First-principles data

According to DD-RSH-CAM, AlInSb$_{2}$ (P$\bar{4}$m2, No. 115) (biaxially strained by +0.8% in the (001) plane) (remark: doubtful: the k-mesh, or the interpolation on it, may be too coarse) has a calculated min. direct gap of 1.029 eV.